Computed values

| Formula | Symmetry | System | Functional | Result |
|---|---|---|---|---|
| ScTa2AlC2 | P6_3/mmc | - | DFT (PBEsol) | formation energy -0.66 eV/atom |
| Hf2NBr2 | P-3m1 | - | r2SCAN+rVV10 | share of sunlight that a flat surface absorbs 54 %; plasmonic quality −ε1/ε2 at 633 nm 0.00; reflectance at 633 nm 43 %; contrast of the reflectance between polarisations at 633 nm 18 points |
| BaPd2Cd2 | P4/mmm | - | r2SCAN meta-GGA | formation energy -0.51 eV/atom |
| SrMg2Sn2 | I4/mmm | - | r2SCAN meta-GGA | formation energy -0.51 eV/atom |
| Zr3B4 | Immm | - | r2SCAN meta-GGA | formation energy -0.87 eV/atom |
| PtGeS | P213 | temperature: 300 | Boltzmann equation in PET-OMAD (on a structure that the potential relaxed and DFT didn't) | free path beyond which half of the heat is carried at 300 K by the Boltzmann equation in a learned potential 166.0 nm |
| LiLuO2 | R-3m | - | HSE06 hybrid DFT | calculated band gap 6.10 eV |
| NaTiF5 | Immm | - | DFT (PBEsol) | density 2.63 g/cm³ |